Calculated properties

| compound | symmetry | system | functional | near-Fermi-level density of states (DOS, window half-width ≈ 0.4 eV) [states/eV per atom] |
|---|---|---|---|---|
| Ca2Zn2In | P4/mbm | Sn_{In}, 1 out of 6 | HSE06 | 0.474 |